Calculated properties

At the PBEsol ΔSCF on r²SCAN+rVV10 geometries level, a C atom (bonded to 3 H and C; one of 2 alike) of intact adsorbed GaEt3 on bare α-Al2O3(0001) (coverage 0.73 per nm²) (remark: not checked against measurements; at best metastable, as a reacted form is lower) shows a C 1s binding energy shift relative to C bonded to 3 H and C in gas-phase GaEt3 of -0.60 eV.

At the PBE0-D3(BJ)/SMD//B3LYP-D4 level, Si–Ge oxidation by H2O2(aq) in SiGe modeled as the Si(GeH3)F2-GeH3 cluster (1 M etchant, +3 explicit H2O, multi-step oxidation) (remark: this method missed its lab check; the change with temperature is unreliable; ωB97M-V's barriers for Ge and SiGe are far above those from measured etch rates) shows a base-10 logarithm of the per-bond Eyring rate in s⁻¹ at 80 °C and an etchant concentration of 1 mol L⁻¹ of 2.4.

According to B2GP-PLYP-D3(BJ)//ωB97X-D3(BJ), the Sn(OH)2⁺ + Cl + 2e⁻ channel in electron ionization of gaseous SnCl(OH)2 (remark: not checked against measurements) has a thermochemical threshold at 0 K of 11.22 eV.

At the HSE06 level, the nitrogen-nitrogen pair (N_i–N_i) in monoclinic hafnium oxide (P21/c) (charge -1, spin 1/2, about Ci symmetry, nucleus: O with 3 Hf at 2.03 to 2.22 Å and 1 N at 2.18 Å, 2.18 Å from the atom with the most spin, mean of 2 alike) shows an oxygen-17 hyperfine interaction tensor eigenvalue closest to zero of 1.67 MHz, an oxygen-17 hyperfine interaction tensor eigenvalue with the middle absolute value of 1.77 MHz, a ¹⁷O principal hyperfine coupling constant (largest in magnitude) of 2.24 MHz and an A_iso^core(¹⁷O) of -0.88 MHz.

According to scalar-relativistic CCSD(T), a free pair of neutral molybdenum and iodine atoms (zero of energy at infinitely separated atoms, lowest electronic state obtained) (remark: not checked against measurements) has an interaction energy at a separation of 2.4 Å of -2.461 eV.

At the r²SCAN+rVV10 level, hydrogen ad-atom on a free-standing GaS sheet one layer thick (remark: the same atoms are lower as another defect; not checked against measurements) shows a formation enthalpy of the neutral defect with respect to H2(g) of 1.91 eV.

At the LAK ΔSCF on r²SCAN geometries level, an O atom (neighbours Ga at 1.89 Å (which has 4 O), In at 2.05 Å (4 O), In at 2.10 Å (5 O); 2.53 Å from the defect) at an O vacancy (charge +2; the missing O was bonded to 3 In and 1 Ga; nearest metals In at 2.2 Å, Ga at 2.3 Å, In at 2.5 Å, In at 2.6 Å and Ga at 3.8 Å) in a-In-Ga-O (cation ratio In:Ga = 1:1) (remark: not checked against measurements; a learned potential made the glass; without the cell's charged background, about 0.2 eV higher per unit of positive charge) shows an O 1s core-level binding energy shift relative to the O average in the defect-free film of 0.95 eV.

At the r2SCAN level, interstitial N paired with Si substituting for Al in aluminum (Fm-3m) (supercell: 108 sites, separation: 1.78 Å, shared host neighbors: none, Al neighbors of N: 3) (remark: not checked against measurements) shows a binding energy (positive for attraction) of -0.070 eV.

According to RPBE ΔSCF on r²SCAN+rVV10 geometries, an Al atom (bonded to 2 C, and to 2 Ru of the surface) of intact adsorbed AlHMe2 on pristine RuAl (110) facet (adsorbed at a surface density of 1.00 × 10¹⁴ per cm²) (remark: not checked against measurements; partly dissociated, with a bond stretched by over 18%; at best metastable, as a reacted form is lower) has a core-level Al 2p3/2 binding-energy shift (relative to Al bonded to H and 2 C in gaseous AlHMe2, after adding the adsorbate-free surface's work function) of -3.29 eV.

At the harmonic transition-state theory on optB88-vdW//rev-vdW-DF2 level, the dissociation of adsorbed SiClI2 into adsorbed SiClI and I on the Ni/Si-terminated NiSi(111) surface (remark: the same calculation in rev-vdW-DF2 missed its lab check on barriers) shows a 200 °C forward rate constant, log10(k/s⁻¹) of 12.1, a 300 °C forward rate constant, log10(k/s⁻¹) of 12.2 and a 400 °C forward rate constant, log10(k/s⁻¹) of 12.3.

According to LC-ωPBE-D3(BJ)/SMD//B3LYP-D4, acid hydrolysis of the Ta–O bond in the Ta2O5 cluster model TaO(OH)2-OTaO(OH)2 by aqueous H3O⁺ (no further explicit waters, etchant at 1 mol/L, hydrolysis) (remark: this method missed its lab check; the metal has fewer neighbors than in many solids, so may react far more easily than its film; the metal may hold too few waters; with so few waters the separated reactants lie too high, so the etchant seems too reactive; ωB97M-V's barriers on metals are below measured ones; forms with a further bridge, which can be much lower, were left out) has an activation free energy at 25 °C (largest rise from the reactants or any earlier minimum) of 60.8 kJ mol⁻¹ and a base-10 logarithm of the per-bond Eyring rate in s⁻¹ at 25 °C and an etchant concentration of 1 mol L⁻¹ of 2.1.

According to ωB97M(2) with measured sublimation enthalpies and rev-vdW-DF2's formation energy of the solid, the reaction NiCp(NO)(g) + Si2H6(g) → NiSi2(s) + CpH(g) + 5/2 H2(g) + NO(g) (remark: the same calculation in ωB97M-V missed its lab check) has an enthalpy of reaction at 298 K of -0.35 eV.

At the HSE06 level, V_O–Cl complex near the a-SiO2/a-InGaZnO4 interface, model 2 (0.4 Å from interface 1 on the amorphous SiO2 side) (remark: one site in one model; includes a wider rearrangement of the stack; not checked against measurements) shows an energy change on passivation, atoms exchanged with Cl2 molecules, Fermi level at midgap of amorphous InGaZnO4 (negative if exothermic) of -2.69 eV and a ΔE_pass for HCl → passivated defect + 1/2 H2, E_F at midgap of a-InGaZnO4 (negative = exothermic) of -1.71 eV.

According to r2SCAN, tungsten (Im-3m) (relaxed (112)[-1-11] shear, constant hydrostatic P = 8 GPa, stress and strain measured from the pressurized state) has a lowest vibrational frequency of a small supercell strained 17.5% in shear (rigid translations removed, imaginary shown as negative) of 2.67 THz.

At the transition-state theory on rev-vdW-DF2//r²SCAN+rVV10 level, HfCl4 adsorbed on a full inhibitor layer of diethyl sulfide (bound by Et2S → C4H9S* + ½ H2; 2.7 per nm²) on clean Cu(111) surface (simulation cell cross-section 1.48 nm²) (remark: not checked against measurements; the inhibitors move aside, over an unknown barrier; with estimated vibrations) shows a k_B T² d ln k_des/dT for molecular desorption at 250 °C of 0.64 eV, a log10 k_des (k_des in s⁻¹) for desorption of the intact molecule at 150 °C of 9.2, a log10 k_des (k_des in s⁻¹) for desorption of the intact molecule at 250 °C of 10.7 and a log10 k_des (k_des in s⁻¹) for desorption of the intact molecule at 350 °C of 11.7.

At the HISS level, interstitial Cl in amorphous In-Ga-Zn oxide (In:Ga:Zn = 1:3:2) (at a site where it rests at charge -1 as a chloride ion, with Cl bonded to Zn at 2.52 Å, Ga at 2.59 Å, Ga at 2.64 Å, In at 2.93 Å, Fermi level at the conduction band minimum, against ½Cl2) (remark: a learned potential made the glass; not checked against measurements; one site in one model; includes a lasting rearrangement of the glass) shows an E_f (q = -1) of -1.84 eV.

At the r²SCAN + T-matrix and Boltzmann transport level, cobalt substituting for silicon (CoSi) in 3C-silicon carbide (1E20 defects/cc, defect charge +1, free-carrier scattering off) (remark: this method missed its lab check on dopants that give free carriers; the defect's scattering is probably a little low; may not be converged in the phonon mesh) shows a phonon thermal conductivity k_ph at 300 K for a Casimir length of 20 nm of 29.9 W/(m K), a phonon thermal conductivity k_ph at 300 K for a Casimir length of 100 nm of 66.7 W/(m K) and a phonon thermal conductivity k_ph at 300 K for a Casimir length of 1000 nm of 126 W/(m K).

According to r²SCAN+rVV10//rev-vdW-DF2, CCHCHCHCCHC(ads) on Ir(111) (remark: the same calculation in rev-vdW-DF2 missed its lab check) has a formation energy (reference species: CH4(g), H2(g)) of 7.07 eV.

At the HSE06 on r²SCAN+rVV10 geometries level, wurtzite AlN with Ca on 8.33% of the cation sites and Si on 8.33% of the cation sites ((0001) film at -2% biaxial strain, one quasi-random Al40Ca4Si4N48 cell, uniform polarization reversal through the layered hexagonal structure) (remark: not checked against measurements) shows a polarisation switching barrier of 625.9 meV per formula unit.

At the PBEsol + Boltzmann transport with a constant mean free path level, LaPd2Al3 (P6/mmm) (r2SCAN-relaxed structure) (remark: the same calculation in r2SCAN missed its lab check) shows a 295 K Hall concentration (unsigned, from the mean Hall coefficient) of 9.27 ×10²² cm⁻³ and a 295 K Hall mobility per nm of MFP of 0.571 cm²/Vs.

According to ωB97M-V//ωB97X-D3(BJ), the IrCl3⁺ + H + 2e⁻ channel in electron ionization of gaseous IrHCl3 (remark: not checked against measurements; a ground state's spin is unsure) has a thermochemical threshold at 0 K of 12.19 eV.

At the r²SCAN on HSE06 geometries level, a tellurium-vacancy complex (TeSi–VSi) in silicon (charge +1, spin 1/2, about Cs symmetry, nucleus: Te with 3 Si at 2.59 to 2.60 Å, part of the defect, 3.74 Å from the atom with the most spin) shows a ∫(ρ↑ − ρ↓) dV over the atom's Voronoi cell of 0.010 electrons.

At the ωB97M-V/SMD//B3LYP-D4 level, the intermediate in the aqueous cleavage of the Si-O bond of Si(CH3)(OH)2-OSiH3 (a cluster model of a low-k organosilicate) by water (helped by NH3) (3 further explicit waters, etchant at 1 mol/L, associative path; at this point: adduct) shows a Wiberg index of the scissile Si–O bond to the leaving group of 0.46, a partial charge on the central Si from IAO population analysis of 1.76 e and a partial charge on the leaving oxygen from intrinsic atomic orbital analysis of -1.02 e.

According to HSE06 on r²SCAN geometries, an O vacancy (charge +1; the missing O was bonded to 3 Ga; nearest metals Ga at 1.7 Å, Ga at 1.8 Å, Ga at 2.3 Å, Ga at 3.4 Å and Ga at 3.4 Å) in a-Ga-Zn-O (cation ratio Ga:Zn = 5:1) (remark: not checked against measurements; a learned potential made the glass; this form is never the stable one in HSE06) has a standard deviation σ of the entire In, Ga and H hyperfine pattern in ESR of 85.2 mT, an RMS field spread σ_B of the whole In, Ga and H EPR hyperfine pattern about its center of gravity (largest single-nucleus contribution excluded) of 13.5 mT and a PR_spin (fraction of cell, ≈170 atoms) of 0.034.